Simulation summary

formula  symmetry  case  functional  remark  result
2H-tungsten disulphide  -  Ta-vacancy pair (Ta_W–V_S), 2H polytype, at the measured lattice, charge -1, atom: S with 2 W at 2.38 Å and 1 Ta at 2.41 Å, 2.4 Å from the defect  HSE06 ΔSCF on r²SCAN geometries  such values missed their lab check, which had only other elements  S 2p XPS chemical shift relative to the defect-free host -0.84 eV
zinc blende ZnS  F-43m  Al-vacancy pair (Al_Zn–V_Zn), charge -1, atom: S with 3 Zn at 2.26 Å, 2.2 Å from the defect  r²SCAN ΔSCF  such values missed their lab check, which had only other elements  S 2p XPS chemical shift relative to the defect-free host -1.31 eV; S 2p initial-state CLS vs. defect-free bulk -1.36 eV; final-state contribution to the S 2p core-level shift relative to the perfect crystal 0.05 eV